We ran r2SCAN+rVV10 on a parallel-stacked WSi2N4 bilayer at the 50% point between AbBcBbA BcCaCcB and AbBcBbA CaAbAaC (at +2% biaxial strain, sites lettered from the bottom, anions in capitals) (remark: not checked against measurements) and found that its energy difference from the AbBcBbA BcCaCcB stacking is 14.85 meV per unit cell and its distance from the top atomic plane of the lower layer to the bottom atomic plane of the upper layer is 3.080 Å.